DFT results

[r2SCAN+U] Co2HTeO6 in P1: hole mass 12° off [1−11] = 14 m_0, hole mass 16° off [110] = 25 m_0, hole mass 13° off [1−1−1] = 34 m_0
[r2SCAN+rVV10] Cs2Rb3Cl5 in C2/m: m_h* (16° from c*) = 2.9 m_0, m*_h,b = 15 m_0, hole effective mass m_h* at 16° from [100] = 15 m_0
[r2SCAN] SnW2O8 in No. 13: m*_h,b = 4.8 m_0, hole mass 11° off [10−1] = 7.4 m_0, hole eff. mass (30° from bc-plane normal) = 12 m_0
[r2SCAN+rVV10] Tl2HgGeTe4 in No. 121: effective hole mass parallel to the ab plane = 0.35 m_0, c-axis hole effective mass = 1.6 m_0
[r2SCAN] K2AmTe3O12 in No. 166: effective hole mass parallel to the ab plane = 14 m_0, c-axis hole effective mass = 7.7 m_0
[r2SCAN] SrZrO3 in No. 99: effective hole mass parallel to the ab plane = 2.5 m_0, c-axis hole effective mass = 1.2 m_0
[r2SCAN+rVV10] KNa3Au2Sb2 in Pm: hole eff. mass (13° from bc-plane normal) = 1.9 m_0, hole mass m_h (⊥ to that direction) = 0.61 m_0
[r2SCAN] PbHg2UO6 in R-3: effective hole mass parallel to the ab plane = 2.0 m_0, c-axis hole effective mass = 2.2 m_0
[r2SCAN] Cr2S3 in No. 167: effective hole mass parallel to the ab plane = 1.2 m_0, c-axis hole effective mass = 0.70 m_0
[r2SCAN] Li8NpS6 in No. 148: effective hole mass parallel to the ab plane = 9.7 m_0, c-axis hole effective mass = 5.9 m_0
[r2SCAN] La4NS3Cl3 in No. 186: effective hole mass parallel to the ab plane = 3.8 m_0, c-axis hole effective mass = 0.53 m_0
[r2SCAN] Y3InS6 in Pnnm: m*_h,b = 1.1 m_0, c-axis hole effective mass = 1.4 m_0, hole effective mass along a = 1.8 m_0
[r2SCAN] leningradite PbCu3V2O8Cl2: m*_h,b = 0.70 m_0, c-axis hole effective mass = 4.0 m_0, hole effective mass along a = 4.0 m_0
[r2SCAN] Al10Ge2O19 in No. 36: hole effective mass along a = 4.8 m_0, c-axis hole effective mass = 6.5 m_0
[r2SCAN+U] Na2Fe3Cl8 in No. 148: effective hole mass parallel to the ab plane = 12 m_0
[r2SCAN+rVV10] Na2SiSe4 in No. 12: m*_h,b = 0.54 m_0, valence-band hole effective mass at an angle of 18° to c = 1.1 m_0, hole eff. mass (18° from bc-plane normal) = 3.0 m_0